Calculated properties

the reaction Zr(N(CH3)2)3(Cp)* + H* → Zr(N(CH3)2)3* + CpH* on Al-terminated D023-ZrAl3(110) by optB88-vdW//rev-vdW-DF2 (remark: the same calculation in rev-vdW-DF2 missed its lab check; a lower path, on which other bonds change too, may exist; a lower minimum lies just before the saddle) => activation barrier with respect to the separately adsorbed reactants 1.34 eV
Langmuir–Hinshelwood step RuCl2(CO)3* + O* → RuCl2(CO)2* + CO2* on the (0001) surface of Ru precovered with 10.1 O per nm², surface cell area 1.59 nm² by rev-vdW-DF2 (remark: this method missed its lab check on clean surfaces' barriers; the barrier may be too high, as the path starts above the reactants' lowest state; the barrier may be too low, as DFT didn't follow the whole path; a lower path may have been missed; DFT didn't follow the whole path) => activation barrier with respect to the separately adsorbed reactants 2.05 eV
reaction Ir(acac)(CO)2* + O* → Ir(acac)(CO)* + CO2* on Ir(100), acac: acetylacetonate by r²SCAN+rVV10//rev-vdW-DF2 (remark: the same calculation in rev-vdW-DF2 missed its lab check; only an estimate, as no saddle converged) => activation barrier with respect to the separately adsorbed reactants 1.15 eV
reaction Hf(CH3O)(MeCp)2(CH3)(NH2)* + H* → Hf(CH3O)(MeCp)2(NH2)* + CH4* on Hf/N-terminated HfN(100) by rev-vdW-DF2 (remark: this method missed its lab check; a lower path, on which other bonds change too, may exist; further bonds break past the saddle) => activation barrier with respect to the separately adsorbed reactants 1.93 eV
the reaction H2O* + Br* → HBr* + OH* on Mo/Si-terminated tetragonal MoSi2(110) by RPBE//rev-vdW-DF2 => activation barrier with respect to the separately adsorbed reactants 1.01 eV
the reaction AlCl* + H* → Al* + HCl* on Al/Ru-terminated RuAl(110) by optB88-vdW//rev-vdW-DF2 (remark: the same calculation in rev-vdW-DF2 missed its lab check; the path's real top is probably higher; only an estimate, as no saddle converged) => activation barrier with respect to the separately adsorbed reactants 2.35 eV
reaction CoCp2* + H* → Co(Cp)* + CpH* on Co(0001) by rev-vdW-DF2 (remark: this method missed its lab check; the path may rise further; a lower path, on which other bonds change too, may exist; an H atom lies under the surface at this top, so a lower path may exist; only an estimate, as no saddle converged) => activation barrier with respect to the separately adsorbed reactants 1.38 eV
Langmuir–Hinshelwood step BH3* + I* → BH2* + HI* on the (110) surface of Mo precovered with 6.2 I per nm², surface cell area 1.12 nm² by rev-vdW-DF2 (remark: this method missed its lab check on clean surfaces' barriers; the barrier may be too high, as the path starts above the reactants' lowest state) => activation barrier with respect to the separately adsorbed reactants 2.12 eV, reverse activation energy relative to the separately adsorbed products 0.36 eV
reaction of adsorbed Mo(NH)F4 with adsorbed H to produce adsorbed Mo(NH)F3 and HF on the Mo/N-terminated (001) surface of β-Mo2N by RPBE//rev-vdW-DF2 (remark: only an estimate, as no saddle converged) => activation barrier with respect to the separately adsorbed reactants 1.98 eV
reaction Co(acac)* + H* → Co* + Hacac* on Co/Si-terminated CoSi2(110), Hacac: acetylacetone (enol), acac: acetylacetonate by optB88-vdW//rev-vdW-DF2 (remark: the same calculation in rev-vdW-DF2 missed its lab check; the saddle is only one stage's, and another may be higher; DFT didn't follow the whole path) => activation barrier with respect to the separately adsorbed reactants 1.51 eV
surface reaction CHCHCHCCHCH* + O* ⟶ CHCHCCHCCH* + OH* on the Rh(100) slab by r²SCAN+rVV10//rev-vdW-DF2 (remark: the same calculation in rev-vdW-DF2 missed its lab check) => activation barrier with respect to the separately adsorbed reactants 1.71 eV
reaction iPr-dad* + O* → CH3CH(CH3)NCHCHNC(CH3)CH3* + OH* on Ni(111), iPr-dad: 1,4-diisopropyl-1,4-diazabutadiene by rev-vdW-DF2 (remark: this method missed its lab check) => activation barrier with respect to the separately adsorbed reactants 1.03 eV